NaMgVO4 in Pnma; r²SCAN+U, of the electrons alone, at long wavelengths; n_max − n_min: 0.044; RI: 1.808
Hg2Nb2O7 pyrochlore; r²SCAN, of the electrons alone, at long wavelengths; n_max − n_min: 0.000; RI: 2.626
defect chalcopyrite cadmium indium selenide in I-4; r²SCAN, of the electrons alone, at long wavelengths; n_max − n_min: 0.011; RI: 2.591
GaSiTe in R-3m; r²SCAN, of the electrons alone, at long wavelengths; n_max − n_min: 0.412; RI: 3.041
thallium gallium telluride (TlGaTe2) in I4/mcm; r²SCAN, of the electrons alone, at long wavelengths; n_max − n_min: 0.153; RI: 3.331
CsErSe2 in R-3m; HSEsol, of the electrons alone, at long wavelengths; n_max − n_min: 0.151; RI: 2.256
InAl2N3 in Cmc21; r²SCAN, of the electrons alone, at long wavelengths; n_max − n_min: 0.048; RI: 2.248
Sr5Ta2O10 in P21; r²SCANh, of the electrons alone, at long wavelengths; n_max − n_min: 0.048; RI: 1.857
brannerite-type ZnV2O6 in C2/m; r²SCAN, of the electrons alone, at long wavelengths; n_max − n_min: 0.273; RI: 2.305
m-hafnia; HSE06, of the electrons alone, at long wavelengths; n_max − n_min: 0.074; RI: 2.065 [lab value: HfO2 (monoclinic, P21/c): refractive index = 1.88 (film, at 630 nm, sputtered 120 min, 410 nm thick, spectrophotometry)]
Cu2CdSiSe2S2 in C2; r²SCAN, of the electrons alone, at long wavelengths; n_max − n_min: 0.056; RI: 2.747
fresnoite-type Ba2VSi2O8; HSE06, on the structure from r²SCAN+U, of the electrons alone, at long wavelengths; n_max − n_min: 0.014; RI: 1.740